alpha-WB (I41/amd): calculated and measured properties

Superconducting temperature: measured: 4.3 K | calculated: PBEsol + spin-orbit coupling 1.1 K; r2SCAN meta-GGA 1.2 K; PBEsol + spin-orbit coupling, by McMillan's formula 1.3 K; PBEsol + spin-orbit coupling, by Allen and Dynes formula 1.3 K; r2SCAN, by McMillan's formula 1.5 K; r2SCAN, by Allen and Dynes formula 1.5 K
Band gap: measured: 0 eV (a metal, no gap) | calculated: rev-vdW-DF2 0.00 eV; r2SCAN+rVV10 0.00 eV; rSCAN 0.00 eV; SCAN 0.00 eV; TM 0.00 eV; GGA-PBEsol 0.00 eV; PW91 0.00 eV; SG4 0.00 eV; HSE06 hybrid DFT 0.00 eV; GGA-PBE 0.00 eV; BEEF-vdW 0.00 eV; DFT-LDA 0.00 eV; r2SCAN meta-GGA 0.00 eV; vdW-DF 0.00 eV